Calculated properties

monoclinic HfO2 (P21/c), Sn on Hf's site, neutral, 1e20 defects/cm³, averaged over directions | r2SCAN + T-matrix and Boltzmann transport (remark: this method missed its lab check; the host's anharmonic force constants fit less well than usual) | κ_lat at room temperature with boundary scattering (L = 20 nm) 5.20 W/mK | κ_lat at room temperature with boundary scattering (L = 100 nm) 8.02 W/mK | κ_lat at room temperature with boundary scattering (L = 1000 nm) 11.0 W/mK
cubic boron monoarsenide, Al_i, 1×10²⁰ cm⁻³ of defects in the +1 charge state, neglecting phonon-carrier scattering | PBEsol (partly with r2SCAN force constants) + T-matrix and Boltzmann transport (remark: the same calculation in r2SCAN missed its lab check on dopants that give free carriers; rough, as its electronic state depends on the k-points; the force constants are rough) | lattice thermal conductivity κ_L at room temperature with the defect modeled as a massless force-constant perturbation 134 W/mK